- single W adatom on the Cu_0.75Ge_0.25 top layer of Cu(111): r²SCAN+rVV10 (remark: the adatom is metastable, as it's lower once it enters or rearranges the surface; functionals disagree on its spin; the added element's arrangement is assumed) distance to the nearest Cu atom (at its lowest site) 2.49 Å, height above the clean surface's outermost atom (at its lowest site) 1.77 Å, Bader charge (at its lowest site) 0.29 e, magnitude of its Hirshfeld spin moment (at its lowest site) 3.45 μB